DFT results

Q: What does a mean-field microkinetic model on optB88-vdW//rev-vdW-DF2 (worse than guessing on published processes) give for thermal ALD of Ni2Si on Ni-terminated δ-Ni2Si(100) (axes b < a < c) from Ni(dmap)2, then Si3H8 (doses: 10 Pa for 2 s then 100 Pa for 10 s, with 5 s purges, dmap: 1-dimethylamino-2-propoxide) (remark: this model missed its lab check; growth from the precursor alone may be false; the model has no sink for the precursor's carbon, so any that stays limits growth; saturation is unsure, as dense layers rebuild the surface; no growth of Ni2Si, with solid SiO2 favoured; that may be false, as this functional puts deposition too far uphill)?
A: The net growth per cycle (GPC) of Ni at 100 °C is 0.00 atoms/nm², the net growth per cycle (GPC) of Si at 100 °C is 0.00 atoms/nm², the net growth per cycle (GPC) of Ni at 300 °C is 0.012 atoms/nm² and the net growth per cycle (GPC) of Si at 300 °C is 0.024 atoms/nm².

Q: What does DFT-r2SCAN give for a Ru vacancy in a stack of amorphous HfO2 between Ru(0001) electrodes (in the electrode's outer plane at interface 1, at a site bonded to 1 Hf + 9 Ru, 10.5×10¹³ per cm²) (remark: one site in one model; not checked against measurements)?
A: The formation energy at the electrode's Fermi level (against hcp Ru) is 1.68 eV.